TaPtS4 (P2/m), at 2 GPa | PBE+D3(BJ) | cell volume per atom 18.3 Å³/atom
GeSi5N8 (R-3m) | PBEsol | lattice parameter a 5.542 Å | lattice parameter c 13.64 Å | theoretical density 4.465 g/cc | average nearest-neighbor distance 1.822 Å | smallest first-neighbour distance of germanium 1.957 Å | longest Ge–neighbour distance in the first coordination sphere 1.957 Å
zirconium titanate (P21212) | PBE (remark: doubtful) | electron effective mass 3.42 m_e
WMoP2I2 (P-6m2), at 4 GPa | PBE+D3(BJ) | lattice parameter a 3.275 Å | lattice parameter c 12.02 Å | theoretical density 8.858 g/cc | average nearest-neighbor distance 2.595 Å | smallest first-neighbour distance of molybdenum 2.415 Å | longest Mo–neighbour distance in the first coordination sphere 2.415 Å